Compound; Space group; System; Theory; Remark; Result
HfMnCoSn; F-43m; on the lattice of TiMnCoSn; PET-OMat-S (machine-learned potential); -; "longitudinal speed of sound in a polycrystal 5.735 km/s; transverse speed of sound in a polycrystal 3.173 km/s; elastic Debye temperature 436.8 K"
tetragonal GdNiO2; P4/mmm; -; AM05+U; -; "density of states within about 0.2 eV of the Fermi level 0.314 states/eV per atom; mean Fermi velocity 4.955 10⁵ m/s; spin polarisation near the Fermi level 11.87 %; largest spin moment on one atom 6.888 μB"
cubic CrAu3; Pm-3m; uud state; r2SCAN meta-GGA; -; "density of states within about 0.4 eV of the Fermi level 0.348 states/eV per atom; spin polarisation near the Fermi level 0.96 %; largest spin moment on one atom 3.931 μB; energy relative to the parallel start 26.62 meV per Cr atom"
tetragonal ordered Ba0.5Sr0.5Co2P4; P4/mmm; -; r2SCAN meta-GGA; -; "lattice constant a 6.578 Å; lattice constant c 5.423 Å; density 5.013 g/cm³; mean distance to the nearest neighbour 2.303 Å; shortest distance from Co to its first shell of neighbours 2.159 Å; longest distance from Co to its first shell of neighbours 2.168 Å"
trigonal Ga3Se2S; P3m1; (0001) in-plane biaxial strain of -0.75%; rev-vdW-DF2; -; volume 23.6 Å³/atom
monoclinic ZnAl2HfN4; Pm; -; r2SCAN meta-GGA; doubtful; hole mass (harmonic mean over directions) 3.725 m_e
trigonal HfPt4Se7Te3; P3m1; keeping the HfSn4Se7Te3 lattice; r2SCAN+rVV10; -; density of states within about 0.4 eV of the Fermi level 0.251 states/eV per atom
hexagonal Xe; P6_3/mmc; at p = 4.5 GPa; EV93; -; hole mass (harmonic mean over directions) 1.028 m_e